ErPdSn (Pnma) by GGA-PBE -> G-modulus 35.8 GPa, Young's modulus 95 GPa
ScCo$_{3}$B$_{2}$ (P6/mmm) by GGA-PBE -> G-modulus 131 GPa, Young's modulus 330 GPa
MgCrO2 (P2/c) by r²SCAN+U -> G-modulus 87 GPa, Young's modulus 218 GPa
LaIr$_{3}$PbB (P6/mmm) by r²SCAN -> G-modulus 50 GPa, Young's modulus 137 GPa
Rb$_{2}$Li$_{4}$O$_{3}$ (C2/m) by r²SCAN+rVV10 -> G-modulus 12 GPa, Young's modulus 31.8 GPa
Nb$_{4}$ReOs$_{3}$ (Im$\bar{3}$m) by GGA-PBE -> G-modulus 69.7 GPa, Young's modulus 192 GPa
Li5Cu2C12 (P-6m2) by GGA-PBE -> G-modulus 65 GPa, Young's modulus 159 GPa
V2BeB2 (P4/mbm) by r²SCAN -> G-modulus 173 GPa, Young's modulus 420 GPa